First-principles data

Compound  Case  Method  Minimum B-W distance between adsorbate B and surface W [Å]  Minimum F-W distance between adsorbate F and surface W [Å]  Maximum adsorption-induced B–F bond length change [Å]
BF$_3$ adsorption complex on clean W(110)  non-dissociative adsorption, θ = 0.88 nm⁻²  r²SCAN+rVV10  2.45  2.33  0.102